First-principles data

According to r²SCAN+U, double perovskite Ba2MnWO6 has a mean Mn spin magnetic moment including the spin polarization it induces of 5 μB.

According to r2SCAN, DyCoSn (Pnma) has a mean Co spin magnetic moment including the spin polarization it induces of 1.34 μB.

According to r2SCAN, MgMnN2 (R-3m) has a mean Mn spin magnetic moment including the spin polarization it induces of 2.87 μB.

According to r²SCAN+rVV10, BaGdCuTe3 (Cmcm) has a mean Gd spin magnetic moment including the spin polarization it induces of 7 μB.

According to r2SCAN, CrMn (Imma) (remark: may be wrong, to judge by measurements) has a mean Cr spin magnetic moment including the spin polarization it induces of 3.29 μB and a mean Mn spin magnetic moment including the spin polarization it induces of 3.71 μB.

According to r2SCAN, CaAgZn2F8 (I-4m2) has a mean Ag spin magnetic moment including the spin polarization it induces of 1 μB.

According to r²SCAN+U, Pb2MnAlO2(BO3)2 (P21/c) has a mean Mn spin magnetic moment including the spin polarization it induces of 4 μB.

At the r2SCAN level, GdCBr (C2/m) shows a mean Gd spin magnetic moment including the spin polarization it induces of 7.06 μB.

According to r2SCAN, V3MnAl2 (P4mm) has a mean Mn spin magnetic moment including the spin polarization it induces of 2.96 μB.

At the r2SCAN level, BaMn4O8 (I4/m) shows a mean Mn spin magnetic moment including the spin polarization it induces of 3.49 μB.

According to r2SCAN, Mg14ZnFeO16 (Pmmm) has a mean Fe spin magnetic moment including the spin polarization it induces of 3.94 μB.

According to r²SCAN+U, CaZnFe(AsO4)2(O2) (P-1) has a mean Fe spin magnetic moment including the spin polarization it induces of 4 μB.

At the r2SCAN level, KCr4O8 (I4/m) shows a mean Cr spin magnetic moment including the spin polarization it induces of 2.25 μB.

At the r2SCAN level, SrNi3Pd4O12 (Im-3) shows a mean Ni spin magnetic moment including the spin polarization it induces of 1.84 μB.

At the r²SCAN+U+rVV10 level, AgBiMnCl6 (P-31c) shows a mean Mn spin magnetic moment including the spin polarization it induces of 5 μB.

According to r²SCAN+U+rVV10, chalcophanite (ZnMn3O7·3H2O) has a mean Mn spin magnetic moment including the spin polarization it induces of 3 μB.